{"compound": "a shorted capacitor of tetragonal (P4mm) PbTiO3 (001) between Ni-ended NiAl(001) electrodes", "system": "17 cation planes thick, ending in TiO2, CsCl-type NiAl strained to fit the film, abrupt single-domain model", "method": "RPBE on r²SCAN+rVV10 geometries", "remark": "the same calculation in r2SCAN+rVV10 missed its lab check; carriers spilled into the film in r2SCAN+rVV10, so barriers and fields reflect a pinned band edge, not the interface; includes any change in the interface's bonding", "Φ_n(P away from electrode) − Φ_n(P toward electrode) [eV]": 1.00}
{"compound": "(Sr, Zr)-codoped w-GaN with Sr on 12.5% and Zr on 12.5% of cation sites", "system": "fully relaxed, single Ga36Sr6Zr6N48 SQS, single domain", "method": "HSE06", "remark": "not checked against measurements", "elastic stiffness coefficient c11 (Voigt notation) [GPa]": 253, "elastic stiffness coefficient c12 (Voigt notation) [GPa]": 119, "elastic stiffness coefficient c13 (Voigt notation) [GPa]": 103, "elastic stiffness coefficient c33 (Voigt notation) [GPa]": 253, "elastic stiffness coefficient c44 (Voigt notation) [GPa]": 68}
{"compound": "amorphous InGaZnO4 (cooled at 270 K/ps)", "system": "In atom (bonded to 6 O; 2.87 Å from the defect) at an O vacancy holding two H (charge +2; as one H on metal and a hydroxyl; the missing O was bonded to 2 In and 2 Zn; nearest metals Zn at 1.7 Å, Zn at 1.9 Å, In at 2.9 Å, In at 3.4 Å and Ga at 3.5 Å)", "method": "LAK on r²SCAN geometries", "remark": "such values missed their lab check, which had only other elements; a learned potential made the glass; includes a lasting rearrangement of the glass", "C_Q (e²qQ/h) of ¹¹⁵In [MHz]": 280}
{"compound": "the reaction Si(CH3)3(OC(CH3)(CHC(CH3)(O)))* → Si(CH3)2(OC(CH3)(CHC(CH3)(O)))* + CH3* on Ru(0001)", "method": "rev-vdW-DF2", "stretched Si-C bond length in the TS geometry (bond breaking) [Å]": 2.02, "imaginary frequency of the transition state (magnitude, rigid slab) [cm⁻¹]": 194, "net charge on the adsorbate at the saddle point (Bader partitioning) [e]": -0.72, "change in forward activation energy on including zero-point energy [eV]": -0.05}